## alpha-quartz SiO2 in P3221, Ir on Si's site, charge -3, spin 1, about C1 symmetry, nucleus: Ir with 4 O at 1.91 to 2.18 Å and 1 Si at 2.23 Å, part of the defect and with the most spin
DD-PBE0 on HSE06 geometries results
remark: transition-metal guests' couplings missed their lab check; the ground state is unsure; much of the isotropic part may be the PAW potential's error; the PAW potential made test molecules' isotropic parts too large; the orbital term is left out, and may be large; the isotropic part lacks core polarization
isotropic ¹⁹³Ir hyperfine coupling a: 61.5 MHz

## diamond cubic Si in Fd-3m, Ir on Si's site, charge 0, spin 1/2, about C3v symmetry, nucleus: Ir with 4 Si at 2.31 to 2.34 Å, part of the defect and with the most spin
DD-PBE0 on HSE06 geometries results
remark: transition-metal guests' couplings missed their lab check; much of the isotropic part may be the PAW potential's error; the PAW potential made test molecules' isotropic parts too large; the orbital term is left out, and may be large; the isotropic part lacks core polarization
isotropic ¹⁹³Ir hyperfine coupling a: -9.36 MHz